First-principles data

r2SCAN meta-GGA run on Cr2TiTa2C5 (space group R3m), substitutional Nb impurity at the Ti site, site fraction 1/4 (remark: not the ground state) finished: unit-cell edge length a = 3.110 Å, length of lattice vector c = 36.62 Å, ⟨d⟩ from the doped site to its 6 NNs = 2.207 Å, atomic volume change ΔΩ/Ω_0 = 0.656 %
r2SCAN meta-GGA run on Ti3CoAl8 (space group P2/m), neutral Co antisite on the Ti site (next to 10 Al and 2 Co), 24 atoms per supercell, pure elements as reference finished: E_f = 1.4 eV
r2SCAN meta-GGA run on Au5Cu2(001) surface (space group C2/c), t_film = 7.3 Å (remark: doubtful: the cells may differ in a second way, such as a distortion that only some of them made, so their differences needn't come from the stated change) finished: electronic density of states near the Fermi level (within about 0.2 eV) = 0.303 states/eV per atom
DFT (PBEsol) run on gamma′-Co4N, substitutional Ni impurity at the Co site (12-fold site), site fraction 1/32 finished: unit-cell edge length a = 3.669 Å, ⟨d⟩ from the doped site to its 12 NNs = 2.634 Å, atomic volume change ΔΩ/Ω_0 = -0.053 %
DFT-LDA run on MgSnGe2O6(001) surface (space group C2/c), t_film = 10.7 Å finished: electron affinity (EA) = 3.6 eV
r2SCAN meta-GGA run on double perovskite La2ZnPtO6(010) surface, t_film = 5.7 Å finished: specific surface energy = 1.5 J m-2
DFT (PBEsol) run on MgZrN2(110) surface (space group I41/amd), t_film = 4.7 Å finished: specific surface energy = 3.0 J m-2
DFT (PBEsol) run on Sr4RuFe3O12 (space group P4/mmm), neutral O vacancy (site 4 of 4), 40-atom cell (remark: doubtful) finished: electronic density of states near the Fermi level (within about 0.4 eV) = 0.377 states/eV per atom, spin polarization ratio near the Fermi energy = -18.90 %, largest atomic spin magnetic moment = 3.072 μ_B
DFT (PBEsol) run on Sn2Si5Ge7 (space group P1), substitutional P impurity at the Ge site (site 2 of 7), site fraction 1/14 (remark: doubtful) finished: energy of substitution = 0.1 eV
r2SCAN meta-GGA run on In3AlSb4(11-20) surface (space group P3m1), t_film = 6.8 Å finished: valence band maximum below the vacuum level = 5.2 eV
r2SCAN meta-GGA run on Ba4SrCaN2Bi2 (space group Cmmm) finished: ρ_calc = 5.904 g/cc, mean NN distance = 2.866 Å, mean separation ⟨d⟩ between strontium and its 2 closest neighbors = 2.698 Å, mean separation ⟨d⟩ between calcium and its 2 closest neighbors = 2.438 Å
r2SCAN meta-GGA run on Cu4Cd2Si2Te5S3 (space group P1) finished: formation energy = -0.3 eV/atom
vdW-DF2 run on Ru5Ni6Co (space group Immm) finished: magnetic moment per atom = 0.1 Bohr magnetons per atom
PET-OMAD-S (machine-learned potential) run on Cs2Li2CdHgSe4 (space group C222) finished: atomic volume = 27 Å³/atom
DFT-LDA run on BaSr, (001) film, approximately 10 Å thick finished: work function φ = 2.5 eV
vdW-DF3-opt2 run on Y4GeBiSe2 (space group P2/m), substitutional Pb impurity at the Bi site, site fraction 1/4 (remark: doubtful: it includes the strain energy of another functional's geometry) finished: energy of substitution = 0.8 eV